- Ga3NPAs in No. 156: SevenNet-l3i5 (machine-learned potential) energy of formation -0.18 eV per atom
- Cu3TaAs2I2 in No. 9: DFT (PBEsol) energy of formation -0.08 eV per atom
- ordered InSe0.625S0.375 in No. 8: DFT-LDA (remark: doubtful: it includes the strain energy of another functional's geometry) energy of formation -0.51 eV per atom
- LiBiO2 in No. 99: r2SCAN meta-GGA (remark: doubtful: it includes the strain energy of another functional's geometry) energy of formation -1.51 eV per atom
- Ge2SeCTe5 in No. 156: DFT (PBE) (remark: doubtful: it includes the strain energy of another functional's geometry) energy of formation 0.48 eV per atom
- Ag2InGaS4 in No. 40: DFT (PBE) energy of formation -0.39 eV per atom
- HFeO2 in C2/c: DFT (PBEsol) energy of formation -1.20 eV per atom [observed: HFeO2 (orthorhombic): formation enthalpy -558.1 kJ/mol (298 K)]
- ScBa2TaO6 in P4/mmm: DFT (PBEsol) energy of formation -3.27 eV per atom
- LaCu3S3 in No. 148: DFT (PBEsol) energy of formation -0.93 eV per atom
- CuZn3O4 in No. 44: SevenNet-0 (machine-learned potential) (remark: doubtful: it relaxed to a cell whose proportions differ from the given one's by over 8%) energy of formation -1.13 eV per atom
- TiMoN2 in P-6m2, P-6m2 order with 6% unlike pairs: DFT (PBEsol) (remark: doubtful: it includes the strain energy of another functional's geometry) energy of formation -1.16 eV per atom
- In5AlN6 in No. 157: DFT (PBEsol) energy of formation -0.23 eV per atom
- IrCu3Al8 in No. 5: r2SCAN meta-GGA (remark: doubtful: it includes the strain energy of another functional's geometry) energy of formation -0.30 eV per atom
- ZrScAuGa in No. 216: PET-OMat-S (machine-learned potential) energy of formation -0.56 eV per atom
- Au2ZnHfS4 in No. 121: PET-MAD-S 1.6 (machine-learned potential) energy of formation -0.71 eV per atom
- Li2VOsO6 in R3: DFT (PBEsol) (remark: doubtful: it includes the strain energy of another functional's geometry) energy of formation -1.88 eV per atom